Relaxed structures from a DFT study of Mo on Ge's site in Ge4Se3S (P-1)

They can include metastable forms and reference structures, such as a clean host or a free molecule. Learned potentials proposed many of the starting structures, and made any amorphous part.

A periodic cell (Ge31MoS8Se24, charge +4), relaxed in r2SCAN+rVV10 with forces of up to 0.12 eV/Å left:
64
Lattice="-11.7588 0.0165 -0.0215 3.5389 -2.9523 -10.8487 -3.7098 -11.5476 0.0072" pbc="T T T"
Ge -7.069 -7.874 -9.815
Ge -6.078 -13.188 -9.737
Ge -3.526 -10.473 -9.615
Ge -1.092 -7.733 -9.624
Se 0.187 -11.463 -9.36
Ge 1.441 -5.088 -9.364
Ge -4.67 -4.57 -9.372
Se -9.486 -8.211 -9.305
Se -3.587 -7.979 -9.254
Se -1.086 -5.2 -9.275
Se -7.23 -4.868 -9.252
Se 1.741 -2.554 -9.341
Ge -9.135 -10.746 -9.23
Se -6.071 -10.711 -9.142
Mo -11.226 -13.893 -8.97
Se -8.661 -13.599 -8.995
S -2.909 -11.072 -7.282
Se -1.713 -2.178 -7.271
Se -6.577 -7.78 -7.18
Se -0.653 -8.225 -7.117
S -4.089 -5.025 -7.108
Ge -2.913 -13.441 -6.991
Ge -12.329 -10.736 -6.986
S -10.008 -5.367 -7.016
S -8.892 -10.724 -6.817
Ge -9.932 -7.813 -6.752
Ge -4.048 -7.445 -6.757
Ge -1.683 -4.687 -6.819
Ge -7.684 -5.105 -6.674
Se -7.72 -2.259 -6.697
Ge -6.507 -10.29 -6.564
Ge -8.901 -12.98 -5.906
Ge -4.374 -9.683 -4.222
Ge -2.031 -6.923 -4.184
Ge -11.304 -3.921 -4.151
Ge -10.289 -9.554 -4.111
Ge -7.903 -6.808 -4.108
Ge -5.402 -3.911 -4.089
Ge -3.075 -1.256 -4.106
Se -4.33 -12.278 -4.039
Ge -9.095 -1.093 -4.04
S -1.984 -9.363 -3.894
Se -11.267 -6.467 -3.851
Se -5.378 -6.441 -3.877
Se -10.24 -12.134 -3.787
S -7.893 -9.217 -3.808
S -2.999 -3.6 -3.805
S -8.935 -3.512 -3.741
Se -4.884 -9.361 -1.718
Se -2.451 -6.482 -1.672
Se -11.835 -3.54 -1.663
Se -3.5 -0.646 -1.707
Se -10.836 -9.276 -1.61
Se -8.354 -6.386 -1.645
Se -5.915 -3.576 -1.619
Se -9.491 -0.603 -1.606
Ge -13.393 -9.583 -1.537
Ge -7.373 -9.648 -1.461
Ge -0.259 -1.013 -1.493
Ge -4.937 -6.843 -1.367
Ge -10.864 -6.75 -1.382
Ge -2.572 -3.954 -1.403
Ge -8.464 -3.838 -1.389
Ge -5.959 -1.089 -1.293

A periodic cell (Ge31MoS8Se24, charge +2, atomic moments summing to 1.8 μB), relaxed in r2SCAN+rVV10 with forces of up to 0.16 eV/Å left:
64
Lattice="-11.7588 0.0165 -0.0215 3.5389 -2.9523 -10.8487 -3.7098 -11.5476 0.0072" pbc="T T T"
Mo -11.845 -13.626 -10.053
Ge -7.114 -7.492 -9.74
Ge -5.834 -13.374 -9.523
Ge -9.26 -10.585 -9.49
Ge -1.127 -7.725 -9.497
Se -0.022 -11.115 -9.381
Ge -3.441 -10.574 -9.424
Ge 1.299 -4.973 -9.397
Ge -4.557 -4.731 -9.429
Se -2.482 -13.962 -9.34
Se -9.517 -8.051 -9.275
Se -7.164 -4.796 -9.344
Se -8.343 -13.761 -9.243
Se -5.955 -10.856 -9.195
Se -3.602 -8.065 -9.183
Se -1.218 -5.199 -9.205
Se -7.684 -2.147 -7.435
Se -6.615 -7.816 -7.173
S -2.894 -11.03 -7.076
S -8.895 -10.857 -7.101
S -10.01 -5.185 -7.053
S -4.14 -5.093 -7.058
Se -0.632 -8.14 -7.031
Se -1.684 -2.226 -7.034
Ge -8.899 -13.276 -6.775
Ge -12.274 -10.688 -6.838
Ge -7.642 -4.655 -6.788
Ge 0.878 -1.874 -6.819
Ge -6.528 -10.368 -6.738
Ge -9.885 -7.625 -6.739
Ge -4.113 -7.504 -6.719
Ge -1.73 -4.765 -6.727
Ge -8.933 -1.191 -4.234
Ge -10.204 -9.739 -4.099
Ge -7.88 -6.965 -4.095
Ge -2.04 -6.884 -4.066
Ge -5.449 -4.018 -4.108
Ge -11.312 -3.908 -4.143
Ge -3.156 -1.14 -4.109
Ge -4.328 -9.67 -3.979
Se -10.145 -12.292 -3.838
S -8.925 -3.591 -3.836
S -3.066 -3.556 -3.78
Se -4.298 -12.205 -3.749
S -7.819 -9.372 -3.712
S -1.963 -9.31 -3.656
Se -5.373 -6.564 -3.714
Se -11.283 -6.424 -3.747
Se -9.318 -0.714 -1.73
Se -10.771 -9.337 -1.577
Se -8.333 -6.473 -1.611
Se -2.44 -6.384 -1.585
Se -5.953 -3.626 -1.61
Se -11.879 -3.415 -1.574
Se -3.538 -0.725 -1.609
Ge -13.235 -9.769 -1.37
Se -4.821 -9.408 -1.417
Ge -8.468 -3.944 -1.432
Ge -2.672 -3.839 -1.389
Ge 0.001 -0.971 -1.378
Ge -7.411 -9.757 -1.309
Ge -6.034 -1.112 -1.303
Ge -10.815 -6.8 -1.248
Ge -4.897 -6.788 -1.135

A periodic cell (Ge31MoS8Se24, atomic moments summing to 1.8 μB), relaxed in r2SCAN+rVV10:
64
Lattice="-11.7588 0.0165 -0.0215 3.5389 -2.9523 -10.8487 -3.7098 -11.5476 0.0072" pbc="T T T"
Mo -0.209 -13.245 -10.347
Ge -5.768 -13.482 -9.487
Ge -9.358 -10.523 -9.52
Ge -6.919 -7.706 -9.515
Ge -1.073 -7.695 -9.493
Ge 1.33 -4.787 -9.496
Se -2.525 -13.818 -9.37
Se -0.106 -10.86 -9.374
Ge -3.428 -10.6 -9.397
Ge -4.43 -4.868 -9.392
Se -6.959 -5.198 -9.257
Se -8.252 -13.875 -9.243
Se -5.939 -10.947 -9.184
Se -3.572 -8.072 -9.183
Se -9.431 -7.997 -9.228
Se -1.173 -5.173 -9.186
Se -7.645 -2.177 -7.722
S -8.91 -10.911 -7.141
S -9.957 -5.094 -7.143
S -2.92 -10.981 -7.048
Se -0.627 -8.056 -7
Se -6.532 -8.018 -7
S -4.039 -5.181 -7.013
Se -1.634 -2.265 -6.988
Ge -8.963 -13.331 -6.871
Ge -12.278 -10.628 -6.862
Ge -7.581 -4.59 -6.874
Ge -2.779 -13.403 -6.842
Ge -9.876 -7.517 -6.752
Ge -6.526 -10.568 -6.724
Ge -4.006 -7.598 -6.689
Ge -1.635 -4.798 -6.696
Ge -8.965 -1.193 -4.177
Ge -10.32 -9.718 -4.069
Ge -4.344 -9.727 -4.062
Ge -7.942 -6.922 -4.111
Ge -5.437 -3.944 -4.138
Ge -3.091 -1.137 -4.093
Ge -2.043 -6.947 -4.035
Ge 0.401 -3.909 -4.042
Se -10.158 -12.271 -3.866
Se -5.405 -6.499 -3.795
Se -11.294 -6.448 -3.779
S -8.943 -3.599 -3.809
S -3.042 -3.551 -3.755
Se -4.261 -12.218 -3.655
S -7.92 -9.341 -3.744
S -2.033 -9.364 -3.536
Se -9.284 -0.789 -1.659
Se -10.869 -9.361 -1.551
Se -4.989 -9.277 -1.571
Se -8.374 -6.475 -1.615
Se -2.489 -6.387 -1.587
Se -5.966 -3.592 -1.635
Se -3.569 -0.667 -1.618
Se -11.841 -3.45 -1.543
Ge -7.557 -9.69 -1.358
Ge -8.484 -3.942 -1.417
Ge -2.604 -3.836 -1.362
Ge -10.886 -6.829 -1.268
Ge -4.996 -6.698 -1.265
Ge -6.064 -1.069 -1.342
Ge -13.414 -9.906 -1.225
Ge 0.019 -0.888 -1.199

A periodic cell (Ge31MoS8Se24, charge -2), relaxed in r2SCAN+rVV10 with forces of up to 0.22 eV/Å left:
64
Lattice="-11.7588 0.0165 -0.0215 3.5389 -2.9523 -10.8487 -3.7098 -11.5476 0.0072" pbc="T T T"
Mo -0.252 -13.2 -10.394
Ge -9.383 -10.529 -9.556
Ge -5.711 -13.524 -9.49
Ge -6.877 -7.751 -9.484
Ge -1.049 -7.707 -9.529
Ge 1.348 -4.723 -9.548
Se -2.577 -13.775 -9.39
Se -0.128 -10.792 -9.404
Ge -3.379 -10.637 -9.378
Ge -4.388 -4.899 -9.375
Se -8.195 -13.917 -9.23
Se -5.901 -10.986 -9.189
Se -3.543 -8.098 -9.181
Se -9.397 -7.99 -9.221
Se -6.911 -5.259 -9.238
Se -1.164 -5.175 -9.195
Se -7.645 -2.166 -7.823
S -8.891 -10.932 -7.177
S -9.939 -5.074 -7.182
S -2.887 -11 -7.039
Se -6.497 -8.075 -6.976
Se -0.608 -8.049 -7.012
S -4.006 -5.213 -7.004
Se -1.594 -2.288 -6.969
Ge -8.979 -13.348 -6.901
Ge -12.243 -10.632 -6.884
Ge -7.569 -4.545 -6.905
Ge -9.865 -7.493 -6.759
Ge 0.976 -1.897 -6.849
Ge -6.503 -10.629 -6.735
Ge -3.964 -7.637 -6.68
Ge -1.594 -4.824 -6.701
Ge -8.998 -1.15 -4.186
Ge -7.951 -6.886 -4.113
Ge -5.436 -3.888 -4.122
Ge -3.053 -1.109 -4.064
Ge -4.399 -9.711 -3.99
Ge -10.366 -9.649 -4.039
Ge -2.06 -6.993 -4.02
Ge 0.365 -3.888 -4.002
Se -10.181 -12.217 -3.899
S -7.94 -9.298 -3.761
Se -11.302 -6.453 -3.815
Se -5.411 -6.445 -3.802
S -8.962 -3.585 -3.84
S -3.037 -3.529 -3.734
Se -4.269 -12.174 -3.569
S -2.096 -9.371 -3.478
Se -9.26 -0.804 -1.691
Se -10.912 -9.328 -1.559
Se -8.381 -6.432 -1.631
Se -2.498 -6.398 -1.589
Se -6.002 -3.51 -1.641
Se -3.609 -0.619 -1.622
Se -5.051 -9.218 -1.486
Ge -8.521 -3.885 -1.458
Se -11.83 -3.461 -1.542
Ge -7.613 -9.634 -1.371
Ge -6.112 -0.985 -1.381
Ge -10.908 -6.824 -1.305
Ge -5.027 -6.66 -1.276
Ge -2.55 -3.853 -1.347
Ge -13.594 -9.963 -1.084
Ge 0.078 -0.68 -1.015

A periodic cell (Ge31MoS8Se24, charge -1, atomic moments summing to 0.9 μB), relaxed in r2SCAN+rVV10 with forces of up to 0.10 eV/Å left:
64
Lattice="-11.7588 0.0165 -0.0215 3.5389 -2.9523 -10.8487 -3.7098 -11.5476 0.0072" pbc="T T T"
Mo -0.251 -13.193 -10.426
Ge -5.734 -13.507 -9.467
Ge -9.359 -10.517 -9.526
Ge -6.897 -7.722 -9.495
Ge -1.056 -7.688 -9.496
Ge 1.324 -4.751 -9.507
Se -2.552 -13.794 -9.375
Se -0.106 -10.818 -9.397
Ge -3.396 -10.621 -9.39
Ge -4.42 -4.874 -9.386
Se -6.95 -5.219 -9.253
Se -8.218 -13.889 -9.231
Se -5.912 -10.968 -9.189
Se -3.551 -8.085 -9.185
Se -9.409 -7.991 -9.215
Se -1.179 -5.162 -9.182
Se -7.649 -2.157 -7.779
S -8.894 -10.921 -7.152
S -9.955 -5.076 -7.152
S -2.893 -10.988 -7.05
Se -6.515 -8.044 -6.984
Se -0.619 -8.047 -6.998
S -4.033 -5.194 -7.012
Se -1.608 -2.272 -6.964
Ge -8.974 -13.339 -6.887
Ge -12.253 -10.63 -6.884
Ge -7.58 -4.55 -6.894
Ge 0.966 -1.874 -6.85
Ge -6.504 -10.599 -6.732
Ge -3.985 -7.615 -6.69
Ge -9.873 -7.497 -6.748
Ge -1.626 -4.807 -6.689
Ge -8.965 -1.178 -4.195
Ge -4.357 -9.715 -4.055
Ge -7.954 -6.892 -4.111
Ge -5.431 -3.91 -4.131
Ge -3.057 -1.113 -4.073
Ge -10.367 -9.671 -4.036
Ge -2.052 -6.975 -4.03
Ge 0.379 -3.887 -4.01
Se -10.163 -12.233 -3.879
Se -5.41 -6.465 -3.804
Se -11.299 -6.44 -3.792
S -8.952 -3.592 -3.827
S -7.953 -9.307 -3.75
S -3.034 -3.53 -3.744
Se -4.25 -12.186 -3.611
S -2.071 -9.367 -3.5
Se -9.243 -0.81 -1.686
Se -5.048 -9.24 -1.562
Se -8.38 -6.449 -1.621
Se -2.494 -6.381 -1.592
Se -5.979 -3.549 -1.636
Se -3.583 -0.628 -1.617
Se -10.916 -9.336 -1.539
Se -11.835 -3.436 -1.528
Ge -7.605 -9.642 -1.369
Ge -8.497 -3.91 -1.439
Ge -6.077 -1.023 -1.362
Ge -10.906 -6.82 -1.281
Ge -5.014 -6.677 -1.28
Ge -2.579 -3.834 -1.35
Ge -13.541 -9.983 -1.126
Ge 0.096 -0.78 -1.114

A periodic cell (Ge31MoS8Se24, charge +1, atomic moments summing to 2.6 μB), relaxed in r2SCAN+rVV10:
64
Lattice="-11.7588 0.0165 -0.0215 3.5389 -2.9523 -10.8487 -3.7098 -11.5476 0.0072" pbc="T T T"
Mo -0.201 -13.261 -10.237
Ge -5.804 -13.461 -9.496
Ge -9.297 -10.534 -9.471
Ge -6.911 -7.699 -9.507
Ge -1.077 -7.689 -9.501
Ge 1.347 -4.848 -9.457
Se -2.528 -13.835 -9.363
Se -0.087 -10.864 -9.363
Ge -3.441 -10.582 -9.408
Ge -4.449 -4.85 -9.397
Se -6.976 -5.182 -9.267
Se -8.291 -13.852 -9.247
Se -5.951 -10.93 -9.182
Se -3.574 -8.057 -9.185
Se -9.425 -8.019 -9.22
Se -1.162 -5.169 -9.194
Se -7.655 -2.182 -7.65
S -2.918 -10.981 -7.053
S -8.901 -10.907 -7.105
S -9.956 -5.121 -7.117
Se -0.635 -8.057 -7.005
Se -6.535 -8.001 -6.996
S -4.042 -5.165 -7.022
Se -1.65 -2.256 -7.002
Ge -7.579 -4.624 -6.863
Ge -2.8 -13.393 -6.82
Ge -8.95 -13.33 -6.847
Ge -12.287 -10.615 -6.843
Ge -6.506 -10.55 -6.711
Ge -4.007 -7.581 -6.691
Ge -9.882 -7.548 -6.737
Ge -1.643 -4.788 -6.702
Ge -5.44 -3.967 -4.151
Ge -8.961 -1.185 -4.195
Ge -10.302 -9.73 -4.087
Ge -4.341 -9.73 -4.051
Ge -7.945 -6.933 -4.107
Ge -2.052 -6.903 -4.064
Ge 0.416 -3.903 -4.075
Ge -3.117 -1.148 -4.117
Se -10.169 -12.273 -3.842
Se -5.41 -6.52 -3.79
Se -11.3 -6.432 -3.791
S -8.941 -3.578 -3.804
S -3.046 -3.56 -3.771
Se -4.283 -12.24 -3.707
S -7.92 -9.345 -3.718
S -2.008 -9.337 -3.608
Se -9.334 -0.744 -1.684
Se -10.867 -9.326 -1.552
Se -8.383 -6.466 -1.611
Se -2.486 -6.387 -1.598
Se -5.96 -3.609 -1.639
Se -11.855 -3.463 -1.555
Se -3.56 -0.692 -1.627
Se -4.949 -9.298 -1.539
Ge -8.475 -3.937 -1.407
Ge -2.641 -3.844 -1.378
Ge -13.308 -9.83 -1.328
Ge -7.506 -9.724 -1.331
Ge -10.896 -6.774 -1.278
Ge -4.987 -6.704 -1.261
Ge -6.05 -1.094 -1.317
Ge -0.031 -0.998 -1.273

A periodic cell (Ge31MoS8Se24, charge +3, atomic moments summing to 1 μB), relaxed in r2SCAN+rVV10 with forces of up to 0.13 eV/Å left:
64
Lattice="-11.7588 0.0165 -0.0215 3.5389 -2.9523 -10.8487 -3.7098 -11.5476 0.0072" pbc="T T T"
Ge -7.068 -7.814 -9.755
Ge -6.122 -13.201 -9.68
Ge -1.085 -7.728 -9.608
Ge -3.504 -10.513 -9.547
Ge 1.434 -5.048 -9.434
Ge -4.556 -4.63 -9.42
Se -2.064 -14.058 -9.318
Se 0.107 -11.359 -9.339
Ge -9.188 -10.749 -9.342
Se -9.482 -8.189 -9.302
Se -1.104 -5.192 -9.275
Se -3.58 -8.004 -9.243
Se -7.118 -4.856 -9.247
Se -6.049 -10.713 -9.137
Mo -11.289 -13.843 -9.023
Se -8.616 -13.702 -8.933
S -2.94 -11.045 -7.202
Se -6.579 -7.784 -7.157
Se -1.724 -2.182 -7.231
Se -0.65 -8.184 -7.101
S -9.962 -5.347 -7.07
S -4.048 -5.072 -7.101
Ge -2.924 -13.429 -6.957
S -8.9 -10.757 -6.886
Ge -0.58 -10.719 -6.942
Ge -9.914 -7.779 -6.772
Ge -4.031 -7.47 -6.753
Ge -1.663 -4.707 -6.817
Ge -7.642 -5.051 -6.737
Se -7.738 -2.243 -6.719
Ge -6.53 -10.313 -6.588
Ge -8.915 -13.001 -5.984
Ge -4.376 -9.687 -4.219
Ge -2.025 -6.931 -4.181
Ge -11.3 -3.919 -4.158
Ge -10.286 -9.578 -4.127
Ge -7.924 -6.819 -4.116
Ge -5.416 -3.915 -4.101
Ge -3.079 -1.249 -4.124
Se -4.325 -12.279 -4.002
Ge -9.075 -1.099 -4.04
S -1.985 -9.366 -3.86
Se -11.264 -6.467 -3.853
Se -5.393 -6.443 -3.876
Se -10.227 -12.145 -3.79
S -7.897 -9.235 -3.815
S -3.013 -3.596 -3.814
S -8.931 -3.517 -3.744
Se -4.892 -9.358 -1.723
Se -2.457 -6.475 -1.68
Se -11.841 -3.541 -1.667
Se -3.499 -0.652 -1.718
Se -10.83 -9.288 -1.619
Se -8.355 -6.402 -1.643
Se -5.925 -3.576 -1.623
Se -9.474 -0.615 -1.6
Ge -7.381 -9.651 -1.461
Ge -13.373 -9.599 -1.503
Ge -0.246 -1.024 -1.459
Ge -10.866 -6.756 -1.373
Ge -4.946 -6.84 -1.365
Ge -8.472 -3.851 -1.385
Ge -2.584 -3.945 -1.409
Ge -5.962 -1.088 -1.271

A periodic cell (Ge31MoS8Se24, charge +4), relaxed in r2SCAN+rVV10:
64
Lattice="-11.7588 0.0165 -0.0215 3.5389 -2.9523 -10.8487 -3.7098 -11.5476 0.0072" pbc="T T T"
Se 0.019 -11.078 -9.732
Ge -6.909 -7.574 -9.672
Ge -11.816 -13.802 -9.603
Ge -1.11 -7.785 -9.484
Ge 1.343 -5.053 -9.452
Ge -5.952 -13.235 -9.44
Ge -9.022 -10.562 -9.408
Ge -3.631 -10.513 -9.382
Se -9.377 -8.07 -9.394
Ge -4.5 -4.646 -9.379
Se -2.523 -14.05 -9.329
Se -7.044 -5.009 -9.191
Se -8.431 -13.661 -9.069
Se -3.561 -8.052 -9.058
Se -1.151 -5.294 -9.143
Se -6.068 -10.776 -8.811
Mo -11.889 -11.001 -7.459
S -2.437 -11.21 -7.113
Se -0.419 -8.539 -7.075
S -9.926 -5.359 -7.08
Se -7.831 -1.953 -7.062
S -9.47 -10.777 -7.037
Se -6.58 -7.703 -7.015
S -4.031 -4.998 -7.007
Se -1.636 -2.219 -7.006
Ge -9.749 -7.765 -6.887
Ge 0.874 -2.042 -6.849
Ge -7.588 -5.09 -6.657
Ge -1.645 -4.739 -6.661
Ge -9.003 -13.162 -6.582
Ge -4.04 -7.338 -6.54
Ge -6.531 -10.013 -5.863
Ge -2.025 -6.901 -4.194
Ge -11.26 -3.948 -4.171
Ge -4.355 -9.779 -4.126
Ge -10.385 -9.683 -4.098
Ge -7.992 -6.774 -4.086
Ge -5.468 -3.817 -4.122
Ge -9.029 -1.157 -4.08
Ge -3.141 -1.14 -4.138
Se -4.32 -12.259 -3.855
S -2.023 -9.335 -3.909
S -7.935 -9.242 -3.861
Se -5.45 -6.387 -3.938
Se -10.216 -12.226 -3.803
Se -11.271 -6.492 -3.843
S -8.887 -3.574 -3.784
S -3.056 -3.517 -3.836
Se -4.951 -9.305 -1.765
Se -2.511 -6.403 -1.746
Se -11.839 -3.525 -1.681
Se -3.555 -0.646 -1.671
Se -10.804 -9.344 -1.619
Se -8.366 -6.45 -1.591
Se -5.939 -3.567 -1.601
Se -9.423 -0.638 -1.618
Ge -7.425 -9.679 -1.456
Ge -13.348 -9.647 -1.529
Ge -5.025 -6.732 -1.474
Ge -2.616 -3.869 -1.466
Ge -8.467 -3.884 -1.411
Ge -0.145 -1.029 -1.361
Ge -10.881 -6.823 -1.349
Ge -6.046 -1.032 -1.297

A periodic cell (Ge31MoS8Se24, charge +2, atomic moments summing to 1.8 μB), relaxed in r2SCAN+rVV10 with forces of up to 0.11 eV/Å left:
64
Lattice="-11.7588 0.0165 -0.0215 3.5389 -2.9523 -10.8487 -3.7098 -11.5476 0.0072" pbc="T T T"
Ge -5.916 -13.446 -9.517
Ge -11.837 -13.233 -9.475
Ge -7 -7.457 -9.52
Ge -3.36 -10.642 -9.371
Ge -9.409 -10.488 -9.391
Ge -1.031 -7.806 -9.441
Ge 1.362 -4.84 -9.404
Ge -4.641 -4.739 -9.406
Se -2.548 -13.824 -9.244
Se -8.441 -13.748 -9.236
Se -5.903 -10.919 -9.227
Se -3.527 -8.125 -9.219
Se -9.472 -7.949 -9.2
Se -1.144 -5.25 -9.168
Se -7.135 -4.941 -9.022
Se -0.158 -10.766 -8.785
S -8.794 -10.841 -7.06
S -4.111 -5.155 -7.07
Se -6.514 -7.961 -7.047
S -10.055 -5.117 -7.012
Se -1.799 -2.285 -7.024
Se -11.439 -13.345 -6.915
S -2.996 -11.072 -6.919
Ge -6.414 -10.491 -6.754
Se -0.607 -8.179 -6.847
Ge -4.021 -7.564 -6.756
Ge 0.712 -1.97 -6.752
Ge -8.816 -13.222 -6.742
Ge -9.85 -7.542 -6.674
Ge -1.758 -4.814 -6.721
Ge -7.79 -4.539 -6.451
Mo -12.509 -10.722 -6.199
Ge -1.851 -6.973 -4.512
Ge -4.32 -9.892 -4.358
Ge -10.203 -9.794 -4.191
Ge -7.878 -6.885 -4.221
Ge 0.366 -3.899 -4.176
Ge -3.115 -1.221 -4.181
Ge -12.553 -12.582 -4.079
S -1.84 -9.533 -4.136
Ge -5.461 -3.965 -4.13
Se -4.298 -12.378 -3.856
S -7.874 -9.317 -3.891
Se -5.386 -6.507 -3.872
Se -11.185 -6.441 -3.898
S -8.975 -3.385 -3.932
S -3.078 -3.61 -3.828
Se -10.098 -12.294 -3.749
Se -4.802 -9.418 -1.811
Se -10.752 -9.317 -1.765
Se -2.432 -6.561 -1.836
Ge -13.258 -9.646 -1.682
Se -8.369 -6.376 -1.734
Se -11.847 -3.591 -1.676
Se -3.516 -0.693 -1.663
Se -9.459 -0.627 -1.724
Se -5.958 -3.613 -1.621
Ge -7.322 -9.697 -1.498
Ge -2.606 -4.05 -1.466
Ge -8.482 -3.861 -1.474
Ge -4.892 -6.909 -1.408
Ge -10.862 -6.78 -1.394
Ge -0.235 -1.072 -1.35
Ge -5.984 -1.103 -1.207

A periodic cell (Ge31MoS8Se24, atomic moments summing to 1.7 μB), relaxed in r2SCAN+rVV10 with forces of up to 0.20 eV/Å left:
64
Lattice="-11.7588 0.0165 -0.0215 3.5389 -2.9523 -10.8487 -3.7098 -11.5476 0.0072" pbc="T T T"
Ge -6.992 -7.701 -9.565
Ge -5.787 -13.469 -9.516
Ge -4.48 -4.835 -9.471
Ge -11.756 -13.21 -9.376
Ge -1.043 -7.738 -9.435
Ge 1.412 -4.748 -9.389
Se -8.314 -13.834 -9.316
Ge -9.485 -10.58 -9.292
Ge -3.32 -10.588 -9.296
Se -7.009 -5.161 -9.269
Se -5.868 -10.943 -9.236
Se -9.497 -8.032 -9.184
Se -3.562 -8.049 -9.234
Se -1.103 -5.179 -9.187
Se -2.473 -13.747 -9.131
Se -0.116 -10.849 -8.46
Se -6.528 -8.028 -7.071
S -9.912 -5.103 -7.061
S -4.078 -5.144 -7.096
S -8.75 -10.998 -7.037
Se -7.503 -2.305 -7.009
Se -1.743 -2.225 -7.017
S -3.048 -10.867 -6.859
Se -0.693 -7.903 -6.883
Ge -6.4 -10.567 -6.752
Ge -4.025 -7.568 -6.764
Ge -7.504 -4.819 -6.764
Ge -4.972 -1.88 -6.816
Ge -9.941 -7.508 -6.678
Ge -1.699 -4.752 -6.713
Ge -2.946 -13.27 -6.614
Mo -12.612 -10.276 -5.927
Ge -12.514 -12.486 -4.281
Ge -10.394 -9.957 -4.297
Ge -4.459 -9.792 -4.289
Ge -7.992 -6.945 -4.253
Ge -2.052 -6.821 -4.248
Ge -5.461 -3.984 -4.165
Ge 0.446 -3.868 -4.19
Ge -3.111 -1.195 -4.186
Se -4.296 -12.311 -3.866
S -7.973 -9.366 -3.931
S -2.031 -9.316 -3.933
Se -5.455 -6.536 -3.905
Se -11.3 -6.42 -3.899
S -8.935 -3.423 -3.924
Se -10.054 -12.388 -3.8
S -3.061 -3.605 -3.822
Se -10.839 -9.347 -1.869
Se -4.94 -9.382 -1.771
Se -9.403 -0.606 -1.837
Se -2.515 -6.498 -1.696
Se -8.406 -6.409 -1.74
Se -11.847 -3.55 -1.697
Se -5.959 -3.647 -1.659
Se -3.492 -0.697 -1.666
Ge -7.466 -9.702 -1.551
Ge -13.31 -9.661 -1.505
Ge -2.616 -3.954 -1.451
Ge -8.519 -3.861 -1.544
Ge -5.034 -6.86 -1.425
Ge -10.888 -6.814 -1.425
Ge -0.148 -1.027 -1.374
Ge -5.966 -1.132 -1.274

A periodic cell (Ge31MoS8Se24, charge -2), relaxed in r2SCAN+rVV10 with forces of up to 0.13 eV/Å left:
64
Lattice="-11.7588 0.0165 -0.0215 3.5389 -2.9523 -10.8487 -3.7098 -11.5476 0.0072" pbc="T T T"
Ge -6.959 -7.751 -9.592
Ge -5.776 -13.498 -9.532
Ge -4.445 -4.873 -9.491
Ge -11.746 -13.199 -9.38
Ge -0.973 -7.736 -9.387
Ge 1.43 -4.753 -9.391
Se -8.299 -13.873 -9.332
Se -5.853 -10.97 -9.267
Ge -9.5 -10.611 -9.292
Ge -3.297 -10.642 -9.306
Se -6.976 -5.211 -9.314
Se -9.46 -8.06 -9.169
Se -3.503 -8.087 -9.241
Se -1.073 -5.174 -9.188
Se -2.457 -13.762 -9.103
Se -0.133 -10.849 -8.433
S -8.717 -11.035 -7.066
Se -6.489 -8.071 -7.1
S -4.038 -5.181 -7.114
S -9.845 -5.131 -7.074
Se -7.477 -2.358 -7.041
Se -1.739 -2.256 -7.032
S -3.147 -10.854 -6.863
Ge -6.358 -10.614 -6.767
Se -0.676 -7.857 -6.84
Ge -3.981 -7.606 -6.783
Ge -7.439 -4.856 -6.796
Ge -4.951 -1.906 -6.834
Ge -1.666 -4.786 -6.673
Ge -2.936 -13.236 -6.584
Ge -9.913 -7.535 -6.649
Mo -0.926 -10.263 -5.948
Ge -12.481 -12.227 -4.473
Ge -10.687 -10.065 -4.483
Ge -4.566 -9.677 -4.189
Ge -7.954 -7.022 -4.186
Ge -2.092 -6.786 -4.216
Ge -11.24 -3.904 -4.212
Ge -6.866 -12.66 -4.136
S -2.112 -9.25 -4.056
Ge -5.481 -3.956 -4.148
Se -4.356 -12.228 -3.865
S -7.841 -9.361 -3.889
Se -11.311 -6.452 -3.886
Se -5.411 -6.498 -3.866
S -8.924 -3.556 -3.917
Se -10.049 -12.404 -3.846
S -3.091 -3.534 -3.817
Se -10.869 -9.405 -1.98
Se -9.437 -0.573 -1.951
Se -4.896 -9.342 -1.658
Se -8.389 -6.475 -1.685
Se -2.505 -6.425 -1.677
Se -5.981 -3.627 -1.658
Se -11.853 -3.541 -1.713
Ge -13.353 -9.636 -1.649
Ge -7.473 -9.619 -1.563
Ge -8.554 -3.908 -1.603
Se -3.536 -0.65 -1.641
Ge -2.624 -3.875 -1.462
Ge -10.877 -6.916 -1.431
Ge -5.012 -6.81 -1.378
Ge -0.132 -1.017 -1.413
Ge -6.034 -1.083 -1.334
